β-Ga2O3 [C2/m], N on O's site next to a vacancy of O, on the O site with 3 Ga neighbours at a mean 1.91 Å and the O site with 4 Ga neighbours at a mean 2.01 Å, net spin 0 μB at charge +1 and 1 μB at charge 0, in a metastable form at charge +1 by DFT-HSE06 (remark: one charge is never the lowest (negative U)) -> charge-state transition level (+/0) referenced to the VBM 3.50 eV, charge-state transition level (+/0) under the CBM 0.71 eV
zincblende ZnSe [F-43m], Se vacancy (VSe), N↑ − N↓ equivalent to 1 μB at q = +1 and 0 μB at q = 0 by HISS (remark: one charge is never the lowest (negative U); this method missed its lab check) -> charge-state transition level (+/0) referenced to the VBM 1.38 eV, charge-state transition level (+/0) under the CBM 1.49 eV